Simulation summary

Compound  Symmetry  Theory  Result  experiment
tetragonal ThCo2Sn2  P4/nmm  r²SCAN  largest sphere-integrated spin magnetic moment 1.35 Bohr magnetons  -
orthorhombic GdRhSi  Pnma  r²SCAN  largest sphere-integrated spin magnetic moment 7.10 Bohr magnetons; energy change from the most favourable altermagnetic order to the most favourable competing order -7.5 meV per magnetic atom  -
tetragonal Mn2NiGaC  P4/mmm  r²SCAN  largest sphere-integrated spin magnetic moment 2.73 Bohr magnetons; energy change from the most favourable altermagnetic order to the most favourable competing order -142 meV per magnetic atom  -
rhombohedral CsCdCo2Br8  R-3  r2SCAN+U+rVV10  largest sphere-integrated spin magnetic moment 2.61 Bohr magnetons  -
tetragonal Rb3CoCl5  I4/mcm  r2SCAN+U+rVV10  largest sphere-integrated spin magnetic moment 2.57 Bohr magnetons  -
orthorhombic LaCo2Zn5  Immm  r²SCAN  largest sphere-integrated spin magnetic moment 1.43 Bohr magnetons  -
monoclinic Ba2LaMoO6  C2/m  r2SCAN+U  largest sphere-integrated spin magnetic moment 0.52 Bohr magnetons  -
Ba2PdNbO6  Fm-3m  r²SCAN  largest sphere-integrated spin magnetic moment 0.65 Bohr magnetons  -
orthorhombic Ca2Fe2O5  Pnma  r2SCAN+U  largest sphere-integrated spin magnetic moment 3.89 Bohr magnetons; average spin splitting in the highest 1 eV of occupied states 0.007 eV; average spin splitting in the lowest 1 eV of unoccupied states 0.009 eV; energy change from the most favourable altermagnetic order to the most favourable competing order 44 meV per magnetic atom  ordered moment = 4.5 μB (for Fe, 4.2 K)
triclinic C20H20Cl2MnN4O2  P-1  r2SCAN+rVV10  largest sphere-integrated spin magnetic moment 4.24 Bohr magnetons  -
orthorhombic Y3Co3Zn  Cmcm  r²SCAN  largest sphere-integrated spin magnetic moment 1.42 Bohr magnetons  -
hexagonal TiPdIn  P63/mmc  r²SCAN  largest sphere-integrated spin magnetic moment 0.58 Bohr magnetons  -